Computed values

r²SCAN predicts that WAlO$_{4}$ (space group Cmmm, no. 65) (+3.6% biaxial strain in the (010) plane) has a lattice constant a of 6.561 Å, a lattice constant b of 6.504 Å, a lattice constant c of 2.929 Å, a density of 7.303 g/cm³, a mean distance to the nearest neighbour of 1.903 Å and a shortest distance from Al to its first shell of neighbours of 1.865 Å. In experiments on unstrained WAlO4 (C2/m), the density is 7.69 g/cm³ (single crystal).
MACE-MPA-0 (machine-learned potential) predicts that ZrWTiN2 (space group Cc) has a volume of 12.2 Å³ per atom.